{"formula": "bromine–silver neutral-atom pair in isolation", "case": "lowest-energy state found, with respect to the isolated atoms", "xc": "scalar-relativistic r2SCAN", "remark": "not checked against measurements", "interaction energy (0.3 Å apart) [eV]": 9965.5, "interaction energy (0.35 Å apart) [eV]": 6718.7, "interaction energy (0.4 Å apart) [eV]": 4760.9, "interaction energy (0.45 Å apart) [eV]": 3368.6, "interaction energy (0.5 Å apart) [eV]": 2406.7, "interaction energy (0.6 Å apart) [eV]": 1334.1}
{"formula": "gas-phase dissociative electron attachment e⁻ + Ta(vinyl)F4 → Ta(vinyl)F3 + F⁻", "xc": "r2SCAN-D4//ωB97X-D3(BJ)", "remark": "not checked against measurements", "thermochemical threshold energy at 0 K [eV]": 2.86}
{"formula": "gas-phase reaction cyclo[CH2CH2CH2CH2CH2] → cyclo[CH2CH2CH2CHCH] + H2", "xc": "ωB97M(2)//PBE0-D3(BJ)", "remark": "the same calculation in ωB97M-V missed its lab check on main-group barriers", "activation enthalpy at 298 K (one step) [kJ/mol]": 491.1}
{"formula": "gas-phase dissociative ionization e⁻ + SnMe2Br2 → SnMe2Br⁺ + Br + 2 e⁻", "xc": "CCSD(T)//ωB97X-D3(BJ)", "remark": "not checked against measurements", "thermochemical threshold energy at 0 K [eV]": 10.40}
{"formula": "disilicon dinitride oxide", "sg": "Cmc2₁", "case": "Ti_Si defect, charge -2, spin 1, about C1 symmetry, nucleus: Si with 1 O at 1.64 Å and 3 N at 1.64 to 1.75 Å, 3.01 Å from the atom with the most spin", "xc": "HSE06", "remark": "this charge is never the stable one; the ground state is unsure; the isotropic part lacks core polarization", "isotropic ²⁹Si hyperfine coupling a [MHz]": -14.8, "axial ²⁹Si hyperfine coupling b (A∥ = a + 2b) [MHz]": -0.54}
{"formula": "titanium trialuminide", "sg": "I4/mmm", "case": "Mg_Al defect, energetically preferred site among the inequivalent ones", "xc": "optB86b-vdW on r2SCAN geometries", "remark": "not checked against measurements", "solution energy (against bulk Mg and bulk Al) [eV]": 0.98}
{"formula": "superlattice built from repeated rutile TiO₂/GeO₂ (001) bilayers", "case": "(m, n) = (2, 1) cation layers, stress σ = 0, SG P21/c, ideal rutile basis, a ≤ b", "xc": "LDA", "remark": "the same calculation in r2SCAN+rVV10 missed its lab check; its symmetry isn't settled; undoped rutile TiO2 comes out much too soft", "soft-mode frequency along a [cm-1]": 125, "soft-mode frequency along b [cm-1]": 127, "soft-mode frequency along c [cm-1]": 270, "soft-mode share of the ionic permittivity along a": 0.22, "soft-mode share of the ionic permittivity along b": 0.22, "soft-mode share of the ionic permittivity along c": 0.86}
{"formula": "InGaZnO₄ in the amorphous phase", "case": "Ga atom (bonded to 4 O; 3.33 Å from the defect) at interstitial H (charge -1; as H on metal; nearest metals Zn at 1.6 Å, Ga at 1.7 Å, Zn at 3.0 Å, Zn at 3.2 Å and Ga at 3.3 Å)", "xc": "r2SCAN", "remark": "not checked against measurements; a learned potential made the glass; usually not the lowest form at this charge; without the cell's charged background, about 0.2 eV higher per unit of positive charge; with the core hole its sign may differ", "initial-state Ga 1s binding-energy shift (relative to its element's mean in the defect-free film) [eV]": -0.08, "initial-state Ga 1s binding-energy shift (relative to the same atom without the defect) [eV]": 0.04}
{"formula": "amorphous SiO₂ with one OH group per six Si atoms (Si₃₆O₇₅H₆ model)", "case": "reaction Si-O + H2 → Si-H + H-O of one molecule with one Si-O bond, attack on Si bonded to 4 O, cleaving one typical 1.62 Å bond to O that bridges 2 Si at 131°", "xc": "PBE0-D3(BJ) on r2SCAN+rVV10 geometries", "remark": "the glass is a bond-switching model", "computed gap of the cell at Γ (before the molecule comes) [eV]": 8.18, "computed gap of the cell at Γ (with the molecule beside it, before it reacts) [eV]": 8.14, "computed gap of the cell at Γ (at the transition state) [eV]": 7.25, "computed gap of the cell at Γ (in the product) [eV]": 7.80}
{"formula": "gas-phase electron-impact dissociative ionization e + TaO(OH) → TaO⁺ + OH + 2e", "xc": "PBE0-D3(BJ)//ωB97X-D3(BJ)", "remark": "not checked against measurements", "thermochemical threshold energy at 0 K [eV]": 12.84}
{"formula": "amorphous Ga-Zn-O with Ga:Zn = 1:5", "case": "Ga atom (neighbours O at 1.85, 1.86 and 1.87 Å; nearest metal Zn at 3.05 Å; 1.67 Å from the defect) with the most spin in its sphere at an O vacancy (charge +1; the missing O was bonded to 1 Ga and 2 Zn; nearest metals Ga at 1.7 Å, Zn at 1.9 Å, Zn at 2.0 Å, Ga at 3.1 Å and Zn at 3.2 Å)", "xc": "LAK on r2SCAN geometries", "remark": "a learned potential made the glass; this form is never the stable one in HSE06", "net s spin on the atom (in its PAW sphere) [electrons]": 0.073, "net p spin on the atom (in its PAW sphere) [electrons]": 0.091, "net d spin on the atom (in its PAW sphere) [electrons]": 0.006}
{"formula": "bare Co(0001) versus amorphous SiO2 with 4.1 OH per nm²", "case": "initial uptake of HfCl4 after the inhibitor aniline (100 Pa; a layer with a one-molecule gap in each cell wherever it stays), precursor at 10 Pa", "xc": "transition-state theory on optB88-vdW//r2SCAN+rVV10 (no better than guessing on published processes)", "remark": "r2SCAN+rVV10 missed its lab check on sticking probabilities; first steps on ideal surfaces, not a film's selectivity; one patch of a glass that a learned potential made; the slab has a lower form; this approach missed its lab check on selectivity; uptake on Co(0001) may be too high", "log10 of the uptake rate on Co(0001) over that on SiO2 (150 °C)": 0.0, "log10 of the uptake rate on Co(0001) over that on SiO2 (250 °C)": 0.0, "log10 of the uptake rate on Co(0001) over that on SiO2 (350 °C)": 0.1}